First-principles data

Q: What does optB86b-vdW on r2SCAN geometries give for Pt in solid solution in Os-Al compound OsAl (space group Pm-3m, No. 221) (rich limits from the elemental reference phases or the onset of spontaneous vacancy formation, neglecting secondary compound phases) (remark: the same calculation in r2SCAN missed its lab check; this route is in doubt)?
A: The equilibrium E_a for Os-vacancy-assisted diffusion from the ground-state site, Os-rich is 4.17 eV, the equilibrium activation energy for diffusion by the Al vacancy mechanism, relative to its most stable site (Os-rich limit) is 8.17 eV, the equilibrium activation energy for diffusion by the Os vacancy mechanism, relative to its most stable site (Al-rich limit) is 3.44 eV and the equilibrium E_a for Al-vacancy-assisted diffusion from the ground-state site, Al-rich is 10.38 eV.